When the gas-phase dissociative ionization e⁻ + SiCl(NHMe) → Si(NHMe)⁺ + Cl + 2 e⁻ is calculated with ωB97M-V//ωB97X-D3(BJ) (remark: not checked against measurements), the 0 K thermochemical threshold energy is 11.06 eV.
We ran r²SCAN on an In atom (bonded to 6 O; 2.58 Å from the defect) at interstitial H (charge +1; as a hydroxyl; nearest metals In at 2.4 Å, In at 2.5 Å, In at 2.6 Å, Ga at 3.1 Å and In at 3.1 Å) in amorphous In-Ga-Zn oxide (In:Ga:Zn = 3:1:1) (remark: not checked against measurements; a learned potential made the glass; without the cell's charged background, about 0.2 eV higher per unit of positive charge; with the core hole its sign may differ) and found that its initial-state In 1s core-level binding energy shift relative to the In average in the defect-free film is -0.04 eV and its initial-state contribution to the In 1s binding energy shift, referenced to the same atom with no defect present is 0.38 eV.
We ran r2SCAN with a full core hole on an O atom (neighbours Ga at 1.85 Å (which has 4 O), Ga at 1.88 Å (4 O), Ga at 1.93 Å (4 O)) in a-InGaZnO$_4$ at a low density of 5.53 g/cm³ (defect-free, quenched sample 3, 1 eV broadening, energy scale calibrated to ZnO's measured peak) (remark: not checked against measurements; a learned potential made the glass) and found that its X-ray absorption cross-section σ at O K-edge peak 1 of 2 is 0.98 Mb and its O K-edge XAS peak cross-section (peak 2 of 2) is 1.11 Mb.
When Mg on Si's site next to a vacancy of N in beta-Si3N4 (P63/m) (charge 0, spin 1/2, on the N site with 3 Si at a mean 1.73 Å, about Cs symmetry, nucleus: N with 3 Si at 1.69 to 1.76 Å, 1.69 Å from the atom with the most spin, mean of 2 alike) is calculated with r2SCAN on HSE06 geometries (remark: this charge is never the stable one; in a test radical the isotropic part was over 25% off the all-electron value), the a$_{iso}$(¹⁴N) is 6.16 MHz and the axial part b of the ¹⁴N hyperfine interaction (A∥ = a$_{iso}$ + 2b) is 1.60 MHz.
We ran r²SCAN on an O atom (bonded to 1 In, 1 Ga and 1 Zn at 1.80 to 2.08 Å) in amorphous indium gallium zinc oxide with an atomic ratio of In:Ga:Zn = 1:1:2 (defect-free, quenched sample 2) (remark: such values missed their lab check; a learned potential made the glass) and found that its NQCC C_Q for ¹⁷O is 5.20 MHz and its η$_Q$ is 0.28.
When interstitial molybdenum (Mo$_\text{i}$) in wurtzite GaN (net spin 2 μB at charge +4 and 3 μB at charge +3, in a metastable form at charge +4) is calculated with HSE06, the mass-weighted lattice relaxation ΔQ between the +4 and +3 charge states is 2.52 amu^½ Å and the peak atomic displacement for the +4/+3 charge-state pair is 0.15 angstrom.
When H interstitial near the Si(001) interface with HfO$_2$ (2.2 Å into the amorphous HfO2 from interface 1, the upper (001) face of Si against HfO2, bonded to 1 O at charge +1, bonded to 1 Hf + 1 Si at charge -1, Fermi level at the VBM of Si, against H2 molecules) is calculated with HSE06 (remark: one site in one model; its depth differs with its charge; not checked against measurements), the defect formation energy in charge state -1 is 1.73 eV.
When the reaction O-H* + Hf(NMe2)4 → O-Hf(NMe2)3* + HNMe2 (Hf(NMe2)4 = tetrakis(dimethylamido)hafnium) at a full inhibitor layer of pyridine (bound by pyridine + H* → C5H6N*; 1.4 per nm²), less one molecule per cell, on a-TiO$_2$ slab with 4.1 surface OH per nm² (1.46 nm² cell, gas at 10 Pa) is calculated with transition-state theory on optB88-vdW//r2SCAN+rVV10 (remark: not checked against measurements; from a constrained structure, not a true saddle; one patch of a glass that a learned potential made; with estimated vibrations), the Arrhenius activation energy for reaction from the adsorbed state (250 °C) is 0.06 eV, the base-10 logarithm of the unimolecular rate constant from the adsorbed state in s⁻¹ at 250 °C is 12.5, the log10 of the backward rate constant (s⁻¹) at 250 °C is 3.1 and the log10 of the reaction probability per surface collision at 250 °C is 0.0.
We ran PBEsol ΔSCF on r2SCAN+rVV10 geometries on a C atom (in C3H7ClSi; bonded to 3 H and C) of the adsorbed product of the step O-H* + O-Si(nPr)Cl2* → (O)2Si(nPr)Cl* + HCl (earlier: Si(nPr)Cl3 binds at O-H and loses Cl as HCl) on amorphous SiO$_2$ surface with OH at an areal density of 4.1 nm⁻² (coverage 0.69 per nm²) (remark: not checked against measurements; one small patch, and a learned potential made the glass; the surface is metastable, as it has a lower form; the product may have lower forms) and found that its core-level C 1s binding-energy shift (relative to C bonded to 3 H and C in gaseous Si(nPr)Cl3) is -0.46 eV.
When the gas-phase ion-pair formation e⁻ + [LiH]2 → LiH⁺ (as loosely held pieces) + LiH⁻ + e⁻ is calculated with ωB97M-V//ωB97X-D3(BJ) (remark: not checked against measurements), the 0 K thermochemical threshold energy is 9.53 eV.
When Cl⁻ formation from gas-phase IrCl by electron attachment with loss of atomic Ir is calculated with r2SCAN-D4//ωB97X-D3(BJ) (remark: not checked against measurements), the 0 K thermochemical threshold energy is 0.14 eV.
We ran LAK ΔSCF on r2SCAN geometries on a Zn atom (neighbours O at 1.93, 1.99 and 2.17 Å; H at 1.60 Å; nearest metal Ga at 2.82 Å; 1.6 Å from the defect) at an O vacancy holding one H (charge -1; as H on metal; the missing O was bonded to 2 In, 1 Ga and 1 Zn; nearest metals Zn at 1.9 Å, In at 2.0 Å, In at 2.5 Å, Ga at 2.6 Å and Zn at 3.2 Å) in amorphous indium gallium zinc oxide with an atomic ratio of In:Ga:Zn = 2:1:2 (remark: not checked against measurements; a learned potential made the glass; metals trap two of the electrons, and in HSE06 such forms are almost never as stable as charge +1; without the cell's charged background, about 0.2 eV higher per unit of positive charge) and found that its XPS chemical shift ΔE$_b$ of the Zn 2p level relative to its mean in the defect-free film is 0.55 eV.